DFT results

Q: What does DFT-PBEsol give for TiSiC2 (R3m) (uniaxial [0001] strain of +1.6%)?
A: The min. optical phonon freq. at Γ (imag. as negative) is 162.0 cm^-1.

Task: estimate the DFT-PBEsol result for fluorite-type AuIn2.
Answer: min. optical phonon freq. at Γ (imag. as negative) 118.2 cm^-1